formula & symmetry & case & method & remark & result \\
\hline
In3Al2PSb4 & Cm, #8 & - & HSE & - & theoretical band gap 0.82 eV \\
Mg5Zn & R32 & (10-10) surface, 4.6 Å film & GGA-PBEsol & - & density of states within about 0.2 eV of the Fermi energy 0.609 states/eV per atom \\
HfNb2B4 & Immm & - & rMS-RPBEl & - & density of states within about 0.2 eV of the Fermi energy 0.154 states/eV per atom \\
Fe2CoAl4 & I4/mmm, #139 & neutral Co-site vacancy, 28-atom host supercell & GGA-PBEsol & doubtful: the average over energy may be far from the value at the Fermi level itself, and can even change the other way & density of states within about 0.4 eV of the Fermi energy 0.782 states/eV per atom \\
CdHgSSe & Pm, #6 & Au incorporated on the Cd sublattice (site 1 of 2), 1 out of 8 & r²SCAN & - & unit-cell parameter a 6.962 Å; unit-cell edge length b 4.262 Å; c 7.324 Å; average bond length at the dopant site (4 nearest neighbors) 2.612 Å; relative variation of the volume per atom -0.929 % \\
In4BSb5 & Cm, #8 & neutral interstitial O atom, 30-atom host supercell & LDA & - & density of states within about 0.4 eV of the Fermi energy 0.048 states/eV per atom \\
MnCu3Te4 & P-43m, #215 & neutral Mn antisite on the Te site, 32-atom host supercell & GGA-PBEsol & - & density of states within about 0.4 eV of the Fermi energy 0.487 states/eV per atom; spin polarization P close to the Fermi level 44.62 %; net μ_spin per cell 15.2 μB; max. atomic spin moment ms 4.256 μB \\
Hf2Co2In & P4/mbm, #127 & (100) surface plane, 7.1 Å thin film & r²SCAN & - & work function φ 3.75 eV \\
GeTe (germanium telluride) & P3m1, #156 & 2D form, 1-layer slab & rVV10 & - & cleaving energy 0.39 J/m² \\
Cu4TlS3 & P4/mmm, #123 & neutral interstitial Cu, relative to the pure elements, supercell of 32 atoms & HSE & doubtful: it includes the strain energy of another functional's geometry & formation energy E_f 0.17 eV \\
Sc4AuSe3 & P2/c, #13 & - & GGA-PBEsol & - & atomic volume 20.0 Å³/atom \\
ordered Zr3In0.5Al0.5 & P4/mmm, #123 & Zn incorporated on the In sublattice, 1 out of 4 & BEEF-vdW & doubtful: it includes the strain energy of another functional's geometry & substitution energy 0.34 eV \\
LaCoGa6 & P4/mmm & Ge substituting for Ga (next to 2 Co and 3 Ga), 1 in 24 & r2SCAN+SOC & - & density of states within about 0.4 eV of the Fermi energy 0.378 states/eV per atom \\
TaNbN2 & P-6m2 & (11-20) surface, 5.9 Å film & vdW-DF-cx & - & work function φ 3.96 eV \\
NiSn2 & Fm-3m & - & WC & doubtful & density of states within about 0.4 eV of the Fermi energy 0.379 states/eV per atom \\
TiNbRu3Al & Amm2, #38 & (010) surface plane, 8.6 Å thin film & GGA-PBEsol & - & density of states within about 0.2 eV of the Fermi energy 0.721 states/eV per atom \\
NiGeO3 & R-3, #148 & (0001) surface plane, 9.1 Å thin film & rigid-ion Morse (force field) & - & surface energy 1.24 J/m² \\
Ca3Al2Si2 & Immm, #71 & - & r²SCAN & - & formation energy per atom -0.50 eV atom⁻¹ \\
ordered Ga0.5Al0.5As & Imm2, #44 & (100) surface plane, 5.6 Å thin film & LDA & - & density of states within about 0.2 eV of the Fermi energy 0.387 states/eV per atom \\
In4AlAs3Sb2 & Cm, #8 & - & GGA-PBEsol & - & θD from the mean sound velocity 233.7 K \\
Ta2Sn2S7Se & P3m1 & P substituting for S (site 1 of 7), 1 in 28 & HSEsol & - & density of states within about 0.4 eV of the Fermi energy 0.277 states/eV per atom \\
Be2PN3 & Cmc21 & Se substituting for N (next to 3 Be and 1 P), 1 in 18 & GGA-PBEsol & doubtful: two programs disagree under PBEsol & net μ_spin per cell 0.926 μB \\
Sc2C (discandium carbide) & P-3m1, #164 & Pb incorporated on the Sc sublattice, 1 out of 18 & GGA-PBEsol & - & density of states within about 0.4 eV of the Fermi energy 0.777 states/eV per atom \\
Ca5N2Se2 & C2/m, #12 & - & DD-RSH-CAM & - & theoretical band gap 2.53 eV \\
CsLiTiF6 & P312, #149 & (11-20) surface plane, 10.6 Å thin film & N12-SX & - & valence band maximum below the vacuum level 8.08 eV \\
InGa4Al3N8 & Cm, #8 & Mg incorporated on the Al sublattice (site 3 of 3), 1 out of 9 & HSE & doubtful: it includes the strain energy of another functional's geometry & substitution energy 3.76 eV \\
chalcopyrite MgSnSb2 & - & (110) surface plane, 9.2 Å thin film & MACE-MPA-0 (machine-learned potential) & - & surface energy 0.41 J/m² \\
1T-niobium disulfide & - & C incorporated on the S sublattice, 12.5% C-doped & GFN1-xTB (tight binding) & doubtful: it relaxed to a cell whose proportions differ from the given one's by over 8% & density of states within about 0.4 eV of the Fermi energy 0.819 states/eV per atom \\
Mg6CdZnO8 & C2/m, #12 & neutral interstitial F atom, relative to the pure elements, supercell of 32 atoms & r²SCAN & - & formation energy E_f 0.49 eV \\
Hf5BN4 & I4/m, #87 & O incorporated on the N sublattice, 1 out of 12 & HSE & - & density of states within about 0.4 eV of the Fermi energy 0.208 states/eV per atom \\
SnGe2C4Si & I-4, #82 & - & r²SCAN & - & formation energy per atom 0.29 eV atom⁻¹ \\
Ca2Ru2O7 & I41/amd & F substituting for O (next to 2 Ru), 1 in 28 & SevenNet-l3i5 (machine-learned potential) & - & substitution energy -1.49 eV \\